{"formula": "LaOs2", "sg": "Fd-3m", "case": "on the lattice of UOs2", "xc": "PBEsol", "mean density of states in a window of roughly ±0.2 eV centred on EF [states/eV per atom]": 1.184}